Computed values

the Cd4BeS5(210) surface (I-4, no. 82) (S termination above Cd4BeS3, from the bulk band edges) was studied in DFT (r2SCAN), where its VBM depth below vacuum equals 6.4 eV. Sn(Bi) in CaBi6V4O20 (P-1, no. 2) (Wyck. 2i, x/a = 0.2, y/b = 0.71, z/c = 0.67) was studied in r²SCAN with HSE06 band edges, where its PL FWHM (300 K, hole capture, initial charge -1) equals 0.60 eV. Within DFT (r2SCAN), the (110) surface of A15 V3Au (Pm-3n) (ending in Au over V) is found to have a work function Φ of 4.3 eV. Within DFT (r2SCAN), the Ce3Tl5(111) surface (Cmcm, no. 63) (Ce termination above Ce and 3 Tl) is found to have a direction-averaged surface stress (tensile positive) of 0.9 N/m.